DFT results

We ran r²SCAN+rVV10 on hydrogen at an interstitial site (H_i) in Pt2Sb3Te (No. 6) and found that its binding energy of an extra hydrogen atom to the host lattice is -0.95 eV, its effective volume of one added hydrogen atom is 8.4 Å³ and its change in total magnetic moment of the cell on adding one H atom is 0.00 μB.
We ran r²SCAN on hydrogen at an interstitial site (H_i) in La2RuAl3 (No. 194) and found that its binding energy of an extra hydrogen atom to the host lattice is 0.13 eV, its effective volume of one added hydrogen atom is 5.0 Å³ and its change in total magnetic moment of the cell on adding one H atom is 0.00 μB.
When hydrogen at an interstitial site (H_i) in WOsIr2 (No. 59) is calculated with r²SCAN, the binding energy of an extra hydrogen atom to the host lattice is -0.90 eV, the effective volume of one added hydrogen atom is 2.1 Å³ and the change in total magnetic moment of the cell on adding one H atom is 0.00 μB.
We ran r²SCAN on hydrogen at an interstitial site (H_i) in Ti7N8 (No. 42) and found that its binding energy of an extra hydrogen atom to the host lattice is 1.13 eV, its effective volume of one added hydrogen atom is -0.2 Å³ and its change in total magnetic moment of the cell on adding one H atom is 0.00 μB.
We ran r²SCAN on interstitial H in Ca2Ge (Fm-3m) (remark: may include the filling of a band) and found that its binding energy of an extra hydrogen atom to the host lattice is -0.35 eV.
We ran r²SCAN on hydrogen at an interstitial site (H_i) in RuB (No. 187) and found that its binding energy of an extra hydrogen atom to the host lattice is -0.92 eV, its effective volume of one added hydrogen atom is 2.9 Å³ and its change in total magnetic moment of the cell on adding one H atom is 0.00 μB.
We ran r²SCAN on hydrogen at an interstitial site (H_i) in PrSmAl2O6 (No. 155) (remark: 4f moments left out) and found that its binding energy of an extra hydrogen atom to the host lattice is -3.69 eV, its effective volume of one added hydrogen atom is 5.2 Å³ and its change in total magnetic moment of the cell on adding one H atom is 0.00 μB.
When hydrogen at an interstitial site (H_i) in La2InAlO6 (No. 14) is calculated with r²SCAN, the binding energy of an extra hydrogen atom to the host lattice is -3.03 eV, the effective volume of one added hydrogen atom is 12.5 Å³ and the change in total magnetic moment of the cell on adding one H atom is 1 μB.
When hydrogen at an interstitial site (H_i) in Pr6Y17Mg4Pt7 (No. 186) is calculated with PBEsol (remark: 4f moments left out), the binding energy of an extra hydrogen atom to the host lattice is 0.91 eV, the effective volume of one added hydrogen atom is 4.4 Å³ and the change in total magnetic moment of the cell on adding one H atom is 0.00 μB.
When hydrogen at an interstitial site (H_i) in Ti4NbC4 (No. 87) is calculated with r²SCAN, the binding energy of an extra hydrogen atom to the host lattice is 0.72 eV, the effective volume of one added hydrogen atom is -0.1 Å³ and the change in total magnetic moment of the cell on adding one H atom is 0.00 μB.
When hydrogen at an interstitial site (H_i) in Mo20FeSi42 (No. 71) is calculated with r²SCAN, the binding energy of an extra hydrogen atom to the host lattice is -1.23 eV, the effective volume of one added hydrogen atom is 3.6 Å³ and the change in total magnetic moment of the cell on adding one H atom is 0.01 μB.
We ran BEEF-vdW on hydrogen at an interstitial site (H_i) in orthorhombic BeSiN2 (No. 33) (remark: in a cell of 32 atoms) and found that its binding energy of an extra hydrogen atom to the host lattice is -3.60 eV and its effective volume of one added hydrogen atom is 2.6 Å³.
When hydrogen at an interstitial site (H_i) in Nb2Re (No. 164) is calculated with r²SCAN (remark: in a cell of 9 atoms), the binding energy of an extra hydrogen atom to the host lattice is -0.23 eV and the effective volume of one added hydrogen atom is 3.1 Å³.
When interstitial H in Mg3InTe4 (R-3m) is calculated with r²SCAN (remark: in a cell of 24 atoms), the binding energy of an extra hydrogen atom to the host lattice is -0.95 eV and the effective volume of one added hydrogen atom is 10.6 Å³.
When hydrogen at an interstitial site (H_i) in Sn5Te6 (No. 166) is calculated with r²SCAN, the binding energy of an extra hydrogen atom to the host lattice is -0.61 eV, the effective volume of one added hydrogen atom is 13.0 Å³ and the change in total magnetic moment of the cell on adding one H atom is 0.00 μB.
When hydrogen at an interstitial site (H_i) in NiSb2 (No. 58) is calculated with r²SCAN, the binding energy of an extra hydrogen atom to the host lattice is -0.74 eV, the effective volume of one added hydrogen atom is 5.1 Å³ and the change in total magnetic moment of the cell on adding one H atom is 0.00 μB.